At the hybrid DFT (HSE06) level, Cs3K2AgSb2 in No. 166 shows a formation energy of -0.47 eV atom⁻¹.
According to DFT (r2SCAN), PtAl in P3m1 has a formation energy of -0.61 eV atom⁻¹. Experimentally, PtAl (P213) has a formation enthalpy of -47.95 kcal/mol (298 K).
At the DFT (PBEsol) level, CoNi2Mn in No. 166 shows a formation energy of 0.05 eV atom⁻¹.
At the DFT (r2SCAN) level, Cd7S3SeTe3 in No. 160 shows a formation energy of -0.66 eV atom⁻¹.
According to PET-OMat-S (machine-learned potential), TiSnTe in No. 129 has a formation energy of -0.41 eV atom⁻¹.
At the hybrid DFT (HSE06) level, Ag2SbOF5 in Imm2 shows a formation energy of -1.69 eV atom⁻¹.
According to PET-OMat-S (machine-learned potential), Hf4NbMoC6 in No. 12 has a formation energy of -0.77 eV atom⁻¹.
According to DFT (LDA), SnZr2S3Se3 in P3m1 has a formation energy of -1.16 eV atom⁻¹.